DFT results

Compound & Space group & Theory & Result \\
\hline
Ba$_2$Zn$_2$Sn$_3$ & Cmcm & r2SCAN & number of electrons in occupied 5p states per Sn atom 3.6; Sn 5p-band center vs. E$_F$ (occupied states) -2.24 eV \\
ScPtIn$_2$ & Cmcm & r2SCAN & number of electrons in occupied 5p states per In atom 2.3; In 5p-band center vs. E$_F$ (occupied states) -3.31 eV \\
Ta$_2$IrSe$_6$ & C2/m & r2SCAN+rVV10 & number of electrons in occupied 5d states per Ir atom 7.7; Ir 5d-band center vs. E$_F$ (occupied states) -4.29 eV; number of electrons in occupied 5d states per Ta atom 3.8; number of electrons in occupied 4p states per Se atom 4.3; Se 4p-band center vs. E$_F$ (occupied states) -4.22 eV \\
Hf$_2$Mn$_3$Al & P6$_3$/mmc & r2SCAN & number of electrons in occupied 5d states per Hf atom 3.2; Hf 5d-band center vs. E$_F$ (occupied states) -1.79 eV; number of electrons in occupied 3d states per Mn atom 5.6; Mn 3d-band center vs. E$_F$ (occupied states) -2.73 eV; number of electrons in occupied 3p states per Al atom 2.7; Al 3p-band center vs. E$_F$ (occupied states) -2.88 eV \\
BaSr$_2$GeO & P4/mmm & r2SCAN+rVV10 & number of electrons in occupied 5p states per Ba atom 5.9; Ba 5p-band center vs. E$_F$ (occupied states) -13.90 eV; number of electrons in occupied 4s states per Ge atom 1.7; Ge 4s-band center vs. E$_F$ (occupied states) -7.46 eV; number of electrons in occupied 4p states per Ge atom 4.3; Ge 4p-band center vs. E$_F$ (occupied states) -1.32 eV \\
La$_3$Rh$_8$Bi & R3m & r2SCAN & number of electrons in occupied 6s states per Bi atom 1.7; Bi 6s-band center vs. E$_F$ (occupied states) -11.26 eV; number of electrons in occupied 6p states per Bi atom 2.9; Bi 6p-band center vs. E$_F$ (occupied states) -4.05 eV \\
La4Al6O15 & C2/c & r2SCAN & number of electrons in occupied 5d states per La atom 1.1; VBM-referenced center of mass of the occupied La 5d partial DOS -2.02 eV; number of electrons in occupied 4f states per La atom 0.2; VBM-referenced center of mass of the occupied La 4f partial DOS -1.19 eV; number of electrons in occupied 3p states per Al atom 0.7; VBM-referenced center of mass of the occupied Al 3p partial DOS -2.83 eV \\
Co2Rh5Ir3 & C2/m & r2SCAN & number of electrons in occupied 3d states per Co atom 7.6; Co 3d-band center vs. E$_F$ (occupied states) -2.72 eV; number of electrons in occupied 4d states per Rh atom 8.2; Rh 4d-band center vs. E$_F$ (occupied states) -3.14 eV; number of electrons in occupied 5d states per Ir atom 7.8; Ir 5d-band center vs. E$_F$ (occupied states) -3.75 eV \\
La$_2$AuGe$_3$ & C2/m & r2SCAN & number of electrons in occupied 4s states per Ge atom 1.3; Ge 4s-band center vs. E$_F$ (occupied states) -9.07 eV; number of electrons in occupied 4p states per Ge atom 2.8; Ge 4p-band center vs. E$_F$ (occupied states) -3.23 eV \\
HfRhGa$_2$ & Cmcm & r2SCAN & number of electrons in occupied 4p states per Ga atom 2.3; Ga 4p-band center vs. E$_F$ (occupied states) -3.46 eV \\
K$_3$UO$_2$F$_5$ & I4$_1$/a & r2SCAN & number of electrons in occupied 2p states per O atom 4.5; VBM-referenced center of mass of the occupied O 2p partial DOS -1.70 eV; number of electrons in occupied 2p states per F atom 5.6; VBM-referenced center of mass of the occupied F 2p partial DOS -1.98 eV \\
Mg$_2$Fe$_3$Sb & R-3m & r2SCAN & number of electrons in occupied 3d states per Fe atom 6.9; Fe 3d-band center vs. E$_F$ (occupied states) -2.54 eV; number of electrons in occupied 5s states per Sb atom 1.7; Sb 5s-band center vs. E$_F$ (occupied states) -10.86 eV; number of electrons in occupied 5p states per Sb atom 4.1; Sb 5p-band center vs. E$_F$ (occupied states) -4.69 eV \\